1. otherwise hydrogen-covered silicon (001)-(2×1) surface, reaction SiH2Cl2(g) → SiH2Cl* + Cl* (dissociative adsorption; SiH2Cl goes to the P atom and Cl to the Si atom) at the two atoms of one dimer (bare Si and bare P), 2.36 nm² supercell: r²SCAN+rVV10 R(Si-P) in the transition-state geometry, new bond 2.47 angstrom, R(Cl-Si) in the transition-state geometry, new bond 2.30 angstrom, d(Si–Cl) at the TS (bond cleaved) 2.39 angstrom, lower bound on the imaginary mode frequency at the first-order saddle point 143 cm⁻¹
2. mixed-dimer (2×4) reconstruction of clean InP(001), reaction Si2H6(g) → SiH3* + SiH3* (dissociative adsorption; SiH3 goes to the P atom and SiH3 to the In atom) at the two atoms of one dimer (bare In and bare P), 2.77 nm² supercell: r²SCAN+rVV10 R(Si-P) in the transition-state geometry, new bond 2.36 angstrom, R(Si-In) in the transition-state geometry, new bond 3.12 angstrom, R(Si-Si) in the transition-state geometry, bond broken 2.60 angstrom, lower bound on the imaginary mode frequency at the first-order saddle point 79 cm⁻¹